V at the Cu(111)/Ru(0001) coincidence interface, most stable site, one solute atom per 0.72 nm², matched at 13:12 surface cells, rotated by 16.1°, Ru strained by -2.7% and -2.7% / r2SCAN meta-GGA (remark: an idealized interface, with no sites tried inside the Ru) / shortest V-Ru distance from the solute: 2.32 Å / shortest V-Cu distance from the solute: 2.48 Å / Bader charge of the V solute: 1.07 e / Hirshfeld magnetic moment of the V solute: 0.00 μB / Voronoi volume of the V solute: 12.3 Å³